Computed values

## FePdPt (space group C2/m)
r2SCAN results
energy of formation: -0.25 eV/atom

## LiCa6Ni3O12 (space group P1)
r2SCAN results
energy of formation: -2.33 eV/atom

## Mn2Sc2S5 (space group Cm)
r²SCAN+rVV10 results
energy of formation: -1.71 eV/atom

## orthorhombic Mn₃P₄RuTi (space group Cmcm)
r²SCAN+rVV10 results
energy of formation: -0.65 eV/atom

## triclinic CrF₈Ti (space group P1̄)
r²SCAN+U results
energy of formation: -3.09 eV/atom

## cubic Ba₂NiO₆Ta (space group Fm3̄m)
r2SCAN results
energy of formation: -2.71 eV/atom

## tetragonal As₂BrHMn₄ (space group P4̄m2)
r2SCAN results
energy of formation: -0.33 eV/atom

## orthorhombic CrGa₄Ge (space group Pnnm)
r2SCAN results
energy of formation: 0.00 eV/atom

## orthorhombic MoN₃Na₃ (space group Cmc2₁)
r2SCAN results
energy of formation: -0.54 eV/atom

## triclinic AuP₅Sb₄ (space group P1̄)
r²SCAN+rVV10 results
energy of formation: 0.00 eV/atom

## monoclinic Au₃FSe (space group P2₁/c)
r²SCAN+rVV10 results
energy of formation: -0.43 eV/atom

## Au2GeMoO6 (space group P-1)
r2SCAN results
energy of formation: -1.32 eV/atom

## monoclinic NiS₃TeV (space group P2/m)
r²SCAN+rVV10 results
energy of formation: -0.68 eV/atom

## monoclinic MoN₄Sc₂ (space group P2/c)
r2SCAN results
energy of formation: -1.19 eV/atom

## monoclinic CrSi₃ (space group P2₁/m)
r2SCAN results
energy of formation: -0.06 eV/atom

## monoclinic FeIrNa₂O₆ (space group P2₁/c)
r²SCAN+U results
energy of formation: -1.34 eV/atom

## monoclinic AlCrFeScTe₆ (space group Cm)
r²SCAN+rVV10 results
energy of formation: -0.58 eV/atom

## hexagonal Cu₂HfO₃ (space group P6₃cm)
r2SCAN results
energy of formation: -2.05 eV/atom

## Cs2K7Ti4HF26 (space group Cm)
r2SCAN results
energy of formation: -3.38 eV/atom

## tetragonal Co₈Hf₅In₅Rh₂ (space group I4/m)
r2SCAN results
energy of formation: -0.41 eV/atom

## monoclinic AlHf₂O₃ (space group P2₁/m)
r2SCAN results
energy of formation: -2.57 eV/atom

## Ba4Sc2Cr4HfV2As2O8 (space group P4/mmm)
r2SCAN results
energy of formation: -2.29 eV/atom

## betaII-Li₃O₄V
r2SCAN results
energy of formation: -2.55 eV/atom

## triclinic AuCl₆V (space group P1̄)
r²SCAN+U+rVV10 results
energy of formation: -0.92 eV/atom

## monoclinic Li₇O₂ (space group P2₁/m)
r2SCAN results
energy of formation: -1.25 eV/atom

## monoclinic Cu₂O₄Ti (space group C2/c)
r2SCAN results
energy of formation: -1.81 eV/atom

## TaV2In (space group P42/mmc)
r2SCAN results
energy of formation: 0.06 eV/atom

## orthorhombic HfO₆RuZn (space group Pbcn)
r²SCAN+rVV10 results
energy of formation: -1.97 eV/atom

## tetragonal AgMoSi₂ (space group P4/nmm)
r2SCAN results
energy of formation: -0.11 eV/atom

## Ti2Si5 (space group Cmcm)
r2SCAN results
energy of formation: -0.28 eV/atom

## triclinic Ag₃Co₃Sb₄ (space group P1)
r²SCAN+rVV10 results
energy of formation: 0.01 eV/atom

## trigonal AmLa₅PuTh₈ (space group P3m1)
r2SCAN results
energy of formation: 0.01 eV/atom